cubic magnesium oxide (Fm3̄m) by r2SCAN+rVV10 → G 138 GPa, elastic modulus (E) 326 GPa [experimental value: shear modulus 129 GPa (isotropic-solid value), Young's modulus 303.4 GPa (ceramic)]
tetragonal PbZrSc (P4/nmm) by DFT-r2SCAN → G 35 GPa, elastic modulus (E) 92 GPa
monoclinic Zr₃Pb₂O₈ (C2/m) by DFT-HSE06 → calculated band gap 4.45 eV
Sr5B4TeO14 (P4/mnc) by DFT-r2SCAN → formation enthalpy -2.77 eV per atom
orthorhombic PdZnCuO₄ (Imma), neutral vacancy on the O sublattice (VO), O-rich regime by DFT-r2SCAN → E_form 1.77 eV
orthorhombic Y₂Ba₂O₅ (Ima2) by DFT-r2SCAN → formation enthalpy -3.35 eV per atom
(011̄2)-oriented rhombohedral Sc₅Li₃S₈ surface (R3̄m) by DFT-r2SCAN → γ_surf 0.56 J/m^2
hexagonal PtErAs (P6₃/mmc) by DFT-r2SCAN → formation enthalpy -1.37 eV per atom